Computed values

crystal & space group & system & functional & remark & lowest principal component of the activation elastic dipole tensor, transition state minus the orientation average of the ground state (positive if the crystal expands) [eV] & middle eigenvalue of ΔP = P$_{saddle}$ − ⟨P$_{ground}$ state⟩, with ⟨ ⟩ the average over orientations (positive for lattice expansion) [eV] & largest eigenvalue of ΔP$_{ij}$ = P$_{ij}$(saddle) − ⟨P$_{ij}$(ground state)⟩ averaged over orientations (positive for lattice expansion) [eV] \\
\hline
hcp Ru & P63/mmc & Al migration by the vacancy mechanism, path: the lowest for long-range travel, on Ru's site, paired with a vacancy of Ru & RPBE & a rival form or path lies close; the same calculation in PBEsol missed its lab check & -1.3 & 0.0 & 11.0 \\